Simulation summary

PBEsol predicts that a (10-10)-oriented film of InNi2Mg (about 11 Å thick (on the ordered crystal's own axes), with Ga for the outermost In) has a DOS near EF (about ±0.2 eV) of 0.734 states/eV per atom.
PBEsol gives Zn2Ca2Sr5Ba3 (Imm2) a DOS near EF (about ±0.4 eV) of 1.198 states/eV per atom, a shear modulus (VRH average) of 9.65 GPa, a Hill Young's modulus EH of 23.88 GPa, a highest Γ-point phonon frequency of the simulation cell of 132.2 cm^-1, a formation energy referenced to the P4/mmm phases of Ba4CaZn and Sr4CaZn of -4.785 meV atom⁻¹ and a νH of 0.237.
PBEsol+DMFT gives VWO4(100) surface (Pmn2_1) (5.6 Å film) a highest long-lived on-site d-electron moment in the paramagnetic (PM) phase of 1.918 μ_B and a highest instantaneous on-site magnetic moment of the d electrons of 2.177 μ_B.
PBEsol predicts that GdKTe4(100) surface (P4/nbm) (6.7 Å film) has a net magnetic moment μ of 1.17 Bohr magnetons per atom.
HSE06 gives Sb on the Se site (site 2 of 2) in ordered PbSe0.5Te0.5 (P2/m) (1 in 6) a substitution energy of 1.88 eV.
optB88-vdW gives Pt on the Au site (site 1 of 2) in In2Au (P31m) (1 in 9) a DOS near EF (about ±0.4 eV) of 0.411 states/eV per atom.
mBEEF gives the (110) surface of Mg2SeTe (P4/mmm) (8.6 Å film) a surface formation energy of 0.21 J/m².
HSE06 gives CuGa3P2Te2 (P-4m2) a lattice parameter a of 4.026 angstrom, a lattice constant c of 11.70 angstrom, a volumetric mass density of 5.167 g/cc, a mean distance to the closest neighbouring atom of 2.457 angstrom and a mean nearest-neighbour (NN) distance of phosphorus for a coordination number of 4 of 2.404 angstrom.
r2SCAN gives a neutral vacancy on the Zr sublattice in ZrMg3 (P6_3/mmc) (24-atom cell) a DOS near EF (about ±0.4 eV) of 0.674 states/eV per atom.
mTASK gives the (010) surface of imiterite (Ag2HgS2) (P21/c) (11.8 Å film) a VBM depth below vacuum of 5.27 eV.
DD-RSH-CAM+SOC predicts that a neutral Zr-on-Sr antisite defect in ZrAg2Sr2S5 (C2/m) (30-atom cell) (remark: doubtful) has a theoretical width of the largest electronic gap close to EF of 1.129 eV.
PBEsol gives Sc5Sb4Se(100) surface (Immm) (8.1 Å film) a DOS near EF (about ±0.2 eV) of 0.468 states/eV per atom.
OFR2 gives a neutral vacancy on the P sublattice (site 1 of 7) in Nb6Ta2AsP7 (Pm) (32-atom cell) a theoretical HOMO-LUMO gap of 0.000 eV.
r²SCAN+rVV10 predicts that a neutral Pt vacancy (site 1 of 4) in Pt4S5Te3 (Pm) (24-atom cell, from the pure elements) has a formation enthalpy of 3.02 eV.
r2SCAN gives Hf2MoFe3 (R-3m) (remark: not the ground state) a DOS near EF (about ±0.4 eV) of 0.678 states/eV per atom, a spin polarisation near the Fermi level of 19.88 % and a maximum site-projected spin moment of 2.411 μ_B.
PBEsol gives a neutral vacancy on the W sublattice in PtIr9W2 (P4/mmm) (48-atom cell, from the pure elements) a formation enthalpy of 3.36 eV.